When the gas-phase ion-pair process e⁻ + NiPr2 → CH3CHNCH(CH3)2⁺ + CH3⁻ + e⁻ (parent molecule: diisopropylaminyl radical) is calculated with PBE0-D3(BJ)//ωB97X-D3(BJ) (remark: not checked against measurements), the thermochemical threshold at 0 K is 9.23 eV.
We ran PBE0-D3(BJ)//ωB97X-D3(BJ) on the gas-phase dissociative electron attachment e⁻ + Mo(MeCp)(CO)2(NO) → Mo(MeCp)(CO)(NO)⁻ + CO (remark: not checked against measurements) and found that its thermochemical threshold at 0 K is 0.84 eV.
When the gas-phase dissociative ionization e⁻ + TeHI → TeH⁺ + I + 2 e⁻ is calculated with PBE0-D3(BJ)//ωB97X-D3(BJ) (remark: not checked against measurements), the thermochemical threshold at 0 K is 10.71 eV.
We ran r2SCAN-D4//ωB97X-D3(BJ) on the gas-phase dissociative electron attachment e⁻ + MgCl(NEt2) → MgCl⁻ + NEt2 (remark: not checked against measurements) and found that its thermochemical threshold at 0 K is 1.37 eV.
We ran B2GP-PLYP-D3(BJ)//ωB97X-D3(BJ) on the gas-phase dissociative ionization e⁻ + La(OMe)2 → La(OMe) + OCH3⁺ (rearranged) + 2 e⁻ (remark: not checked against measurements) and found that its thermochemical threshold at 0 K is 11.82 eV.
We ran PBE0-D3(BJ)//ωB97X-D3(BJ) on the gas-phase electron-impact dissociative ionization Mn(CO) + e⁻ → Mn⁺ + CO + 2e⁻ (remark: not checked against measurements) and found that its thermochemical threshold at 0 K is 7.14 eV.
When the gas-phase ion-pair formation e⁻ + RuF(CO) → RuF⁻ + CO⁺ + e⁻ is calculated with r2SCAN-D4//ωB97X-D3(BJ) (remark: not checked against measurements), the thermochemical threshold at 0 K is 14.85 eV.
When the gas-phase dissociative electron attachment e⁻ + CuBr → Cu + Br⁻ is calculated with PBE0-D3(BJ)//ωB97X-D3(BJ) (remark: not checked against measurements), the thermochemical threshold at 0 K is -0.06 eV.
We ran ωB97M-V//ωB97X-D3(BJ) on F⁻ production by DEA to gas-phase CHF3 with CHF2 as the neutral fragment (remark: not checked against measurements) and found that its thermochemical threshold at 0 K is 2.11 eV.
When the gas-phase dissociative ionization e⁻ + ReO(NH2) → ReO + NH2⁺ + 2 e⁻ is calculated with r2SCAN-D4//ωB97X-D3(BJ) (remark: not checked against measurements; a ground state's spin is unsure; lacks the spin-orbit correction), the thermochemical threshold at 0 K is 15.39 eV.
We ran ωB97M-V//ωB97X-D3(BJ) on dissociative electron ionisation of an isolated TiOCl2 molecule into TiOCl⁺, atomic chlorine and 2 outgoing electrons (remark: not checked against measurements) and found that its thermochemical threshold at 0 K is 12.58 eV.
When the gas-phase dissociative electron attachment e⁻ + SiFBrI → SiBrI⁻ + F is calculated with ωB97M-V//ωB97X-D3(BJ) (remark: not checked against measurements), the thermochemical threshold at 0 K is 3.02 eV.
When the gas-phase reaction e + ReO2F2 → ReO2F + F⁺ + 2e is calculated with CCSD(T)//ωB97X-D3(BJ) (remark: not checked against measurements; some of this molecule's thresholds have a large triples correction), the thermochemical threshold at 0 K is 21.42 eV.
When the gas-phase dissociative ionization e⁻ + WO(OMe)2 → W(OMe)2 + O⁺ + 2 e⁻ is calculated with PBE0-D3(BJ)//ωB97X-D3(BJ) (remark: not checked against measurements; a ground state's spin is unsure), the thermochemical threshold at 0 K is 21.16 eV.
We ran CCSD(T)//ωB97X-D3(BJ) on the gas-phase ion-pair formation e⁻ + AlH(OMe)2 → AlH(OMe)⁺ + OCH3⁻ + e⁻ (remark: not checked against measurements) and found that its thermochemical threshold at 0 K is 10.26 eV.
When Cl⁻ production by DEA to gas-phase SiCl3(NiPr2) with SiCl2(NiPr2) as the neutral fragment is calculated with ωB97M-V//ωB97X-D3(BJ) (remark: not checked against measurements), the thermochemical threshold at 0 K is 1.26 eV.